Simulation summary

Compound	Symmetry	Case	Theory	Remark	Result
CdZnO2	Pna21	(010) surface, 10.3 Å film	r2SCAN+D3(BJ)-ATM	-	surface energy σ 1.16 J/m^2
Pd	R-3m	(0001) surface, 20.4 Å film	rVV10	-	D(E) averaged from about 0.2 eV below to about 0.2 eV above E$_F$ 2.316 states/eV per atom
Al$_3$Ga$_2$As$_5$	Cm	-	r2SCAN+D3(BJ)	-	directional harmonic mean hole mass ⟨1/m$_h$*⟩⁻¹ 0.218 m_0
ScY$_2$N$_3$	Immm	(010)-oriented surface, d$_{slab}$ = 7.1 Å	MS-PBEl	-	calculated energy band gap 0.54 eV
Zn$_6$CuMn	P4/mmm	chromium incorporated on the manganese sublattice (Cr$_{Mn}$), substituted fraction x = 1/4	r2SCAN meta-GGA	-	unit-cell parameter a 3.920 Å; c-axis length 7.071 Å; avg. dopant–NN distance (12 neighbors) 2.718 Å; relative change in volume per atom 0.438 %
Nb3V2C2N3	P3m1	neutral V vacancy (next to 3 C and 3 N), 40-atom cell, from the pure elements	SCAN+rVV10	doubtful: it includes the strain energy of another functional's geometry	energy of formation 4.27 eV
CsAuS	Cmcm	(100) surface, 10.4 Å film	r2SCAN meta-GGA	-	avg. NN distance r$_{NN}$ 2.716 Å; extent of the slab's atomic coordinates along the surface normal 7.009 Å; shortest interatomic distance 2.318 Å
Ge$_2$TeSe	P2/m	-	HSE06 hybrid DFT	doubtful: it includes the strain energy of another functional's geometry	ΔE$_{mix}$ vs. R$\bar{3}$m GeTe and R$\bar{3}$m GeSe 6.198 meV atom⁻¹
Hf$_2$Se	-	(0001) film, t ≈ 12 Å, outermost Hf atoms replaced with Sn	MS1	doubtful	work function 3.29 eV
RhTaZr$_2$	P4/mmm	(110)-oriented surface, d$_{slab}$ = 4.6 Å	r2SCAN meta-GGA	-	surface energy σ 1.76 J/m^2
AgLaSrS$_2$Te	Cmcm	neutral interstitial tellurium (Te$_{i}$), 36 atoms per supercell	r2SCAN0	-	calculated maximum bandgap in the neighbourhood of the Fermi energy 2.816 eV; calculated energy separation between the highest filled and lowest empty states 2.816 eV
AuBa$_2$S$_2$Br	R$\bar{3}$m	-	DFT-LDA	doubtful	directional harmonic mean hole mass ⟨1/m$_h$*⟩⁻¹ 2.640 m_0
Fe2IrCo5	I4/mmm	-	DFT (PBEsol)	-	D(E) averaged from about 0.4 eV below to about 0.4 eV above E$_F$ 1.024 states/eV per atom; spin polarisation of the electronic states near the Fermi level -55.57 %; largest single-site spin moment (m$_{max}$) 2.739 μ_B
K$_2$CsBr$_3$	P$\bar{3}$m1	selenium incorporated on the bromine sublattice (Se$_{Br}$) (next to 6 K), substituted fraction x = 1/12	DFT (PBEsol)	-	cell spin magnetic moment 1 μ_B; largest single-site spin moment (m$_{max}$) 0.792 μ_B
Fe$_2$YGeP	I4mm	neutral iron antisite on the phosphorus site (Fe$_{P}$), 25 atoms per supercell	r2SCAN meta-GGA	doubtful	mean radial displacement of the defect's first coordination shell (positive outward) 0.029 Å; maximum host-atom displacement Δr$_{max}$ 0.101 Å
SrPt2Zn4	P42/mnm	(001) surface, 10.3 Å film	DFT (PBEsol)	-	D(E) averaged from about 0.2 eV below to about 0.2 eV above E$_F$ 0.325 states/eV per atom
InPdBa	C2/m	(010)-oriented surface, d$_{slab}$ = 9.5 Å	HSE06 hybrid DFT	-	calculated energy band gap 0.00 eV
Al$_2$GaAs$_3$	Cmc2$_1$	neutral arsenic vacancy (V$_{As}$) (next to 3 Al and 1 Ga), 72 atoms per supercell	r2SCAN meta-GGA	-	mean radial displacement of the defect's first coordination shell (positive outward) -0.178 Å; maximum host-atom displacement Δr$_{max}$ 0.568 Å
Ga3NP2	I-4m2	neutral Ga interstitial, 30-atom cell	r2SCAN meta-GGA	-	maximum host-atom displacement Δr$_{max}$ 1.202 Å
AlTiSr$_2$O$_6$	Fm$\bar{3}$m	yttrium incorporated on the strontium sublattice (Y$_{Sr}$), substituted fraction x = 1/8	BLYP	-	D(E) averaged from about 0.4 eV below to about 0.4 eV above E$_F$ 0.389 states/eV per atom
Pd2Ge	P31m	Sn substituting for Pd (11-fold site), 1 in 18	r2SCAN meta-GGA	-	substitutional energy 1.71 eV
Y4Si3Ge3	Cm	-	DFT (PBEsol)	-	D(E) averaged from about 0.4 eV below to about 0.4 eV above E$_F$ 0.340 states/eV per atom; ΔE$_{mix}$ vs. Immm Y$_2$Ge$_3$ and Immm Y$_2$Si$_3$ 5.079 meV atom⁻¹
InAu$_4$Sc$_2$Mg	R$\bar{3}$m	-	r2SCAN meta-GGA	-	unit-cell parameter a 4.726 Å; c-axis length 23.29 Å
rhombohedral β-CuCNS	-	cobalt incorporated on the copper sublattice (Co$_{Cu}$), doped with 12.5% cobalt	DFT (PBEsol)	-	cell spin magnetic moment 1.999 μ_B; largest single-site spin moment (m$_{max}$) 1.579 μ_B
CoFeSn$_2$Zr$_2$	P42$_1$2	-	r2SCAN meta-GGA	doubtful: it includes the strain energy of another functional's geometry	ΔH$_f$ -0.29 eV/atom
AlPSiS	-	neutral sulfur antisite on the phosphorus site (S$_{P}$) in a sheet, 48 atoms per supercell	HSE06 hybrid DFT	doubtful: the cell's symmetry or starting geometry may have kept it from a lower structure	conduction band minimum below the vacuum level 4.29 eV
Zn$_3$MgHg$_2$Be$_6$Te$_{12}$	Cm	-	MACE-MPA-0 (machine-learned potential)	-	atomic volume 27.7 Å3/atom
W$_2$SSe$_2$Te	P3m1	bromine incorporated on the selenium sublattice (Br$_{Se}$) (site 2 of 2), substituted fraction x = 1/8	r2SCAN meta-GGA	doubtful: it includes the strain energy of another functional's geometry	substitutional energy 1.56 eV
NiTiSrAs$_2$	I$\bar{4}$m2	(100)-oriented surface, d$_{slab}$ = 7.9 Å	SevenNet-0 (machine-learned potential)	-	surface energy σ 0.69 J/m^2
NaFe2BiO6	R3	neutral Fe vacancy (site 1 of 2), 40-atom cell	r2SCAN meta-GGA	-	mean radial displacement of the defect's first coordination shell (positive outward) 0.211 Å; maximum host-atom displacement Δr$_{max}$ 0.615 Å
Ga$_2$NAs	Pm	neutral gallium vacancy (V$_{Ga}$) (site 3 of 6), 24 atoms per supercell	DFT-LDA	-	D(E) averaged from about 0.4 eV below to about 0.4 eV above E$_F$ 0.210 states/eV per atom
Sn$_4$Ir	C2/m	neutral iridium vacancy (V$_{Ir}$), Ir-rich environment, 30 atoms per supercell	HSE06 hybrid DFT	doubtful: it includes the strain energy of another functional's geometry	energy of formation 2.22 eV